First-principles data

Na3Fe2S4 [Cm]
functional: DFT (r2SCAN)
largest atomic moment: 3.33 μB
magnetisation: 0.00 T
lead of parallel spins over the best other order: -211 meV per magnetic atom

Cs3CuO3 [Cmcm]
functional: r²SCAN+rVV10
largest atomic moment: 0.76 μB
magnetisation: 0.00 T
lead of parallel spins over the best other order: -2 meV per magnetic atom

KLaO6ReTi [P42/mmc]
functional: DFT (r2SCAN)
largest atomic moment: 1.15 μB
magnetisation: 0.00 T
size of the spin polarisation at Fermi level: 0.0 %
lead of parallel spins over the best other order: -188 meV per magnetic atom

Ni3O6Sr [C2/m]
functional: r²SCAN+U
largest atomic moment: 1.66 μB
magnetisation: 0.00 T
lead of parallel spins over the best other order: -5 meV per magnetic atom

Mn2N3P [P1]
functional: r²SCAN+rVV10
largest atomic moment: 3.99 μB
magnetisation: 1.72 T

Co2LiS4V [Fmm2]
functional: DFT (r2SCAN)
largest atomic moment: 1.73 μB
magnetisation: 0.00 T
lead of parallel spins over the best other order: -12 meV per magnetic atom

BaNiO6Pb2 [P-31m]
functional: DFT (PBE)
largest atomic moment: 1.51 μB
magnetisation: 0.00 T
lead of parallel spins over the best other order: -6 meV per magnetic atom

Rb2HgPdF6 [Fm-3m]
functional: DFT (r2SCAN)
largest atomic moment: 1.32 μB
magnetisation: 0.00 T
lead of parallel spins over the best other order: -64 meV per magnetic atom